{"formula": "amorphous multicomponent oxide with In, Ga and Zn cations in a mole ratio of 3:1:2", "case": "Ga atom (with a share of the trapped electrons; neighbours O at 1.85, 1.88 and 1.90 Å; nearest metal In at 2.55 Å; 1.7 Å from the defect) at an O vacancy (charge 0; the missing O was bonded to 1 In, 1 Ga and 2 Zn; nearest metals Ga at 1.7 Å, In at 1.9 Å, Zn at 2.4 Å, Zn at 2.9 Å and Zn at 2.9 Å)", "xc": "HSE06 on r2SCAN geometries", "remark": "such values missed their lab check; a learned potential made the glass; includes a lasting rearrangement of the glass", "NQCC C_Q for Ga-71 [MHz]": -15.9, "quadrupole asymmetry parameter η": 0.73}
{"formula": "gas-phase ion-pair formation e⁻ + SnHMe3 → SnMe3⁺ + H⁻ + e⁻", "xc": "r2SCAN-D4//ωB97X-D3(BJ)", "remark": "not checked against measurements", "0 K thermochemical threshold energy [eV]": 8.84}
{"formula": "CHC on RhAl(110) with mixed Al/Rh termination", "case": "slab area 1.01 × 10⁻¹⁴ cm² per cell", "xc": "rev-vdW-DF2", "remark": "not checked against measurements; the surface itself rearranges; at best metastable in rev-vdW-DF2", "E_form per adsorbate (mean, 10.9 nm⁻², reference states CH4(g), H2(g)) [eV]": 4.24}
{"formula": "scission of the Si-N bond of Si(NH2)2F-NHSiH3 (a Si3N4 model cluster) by NH2O⁻ in aqueous solution", "case": "1 M etchant, 3 more waters treated explicitly, associative channel", "xc": "ωB97M-V/SMD//B3LYP-D4", "remark": "this method missed its lab check; in ωB97M-V/SMD it lies below a neighboring minimum, so is no barrier from that side; the vibrations don't confirm a saddle", "Gibbs free energy of the fifth transition state (Si–N bond cleavage) relative to the separated reactants at 25 °C [kJ mol⁻¹]": 26.8}